First-principles data

* polar Pca2₁ phase of Hf0.25Zr0.75O2 with 6.25 cat.% Ba and compensating vacancies on 3.12% of O sites, stress-free, one quasi-random Zr23Hf7Ba2O62 cell, uniform polarization reversal with oxygen crossing the cation planes, through Pbcm: r2SCAN+rVV10 volume per cation site (at the transition state) 33.84 Å³, calculated band gap (at the transition state) 3.89 eV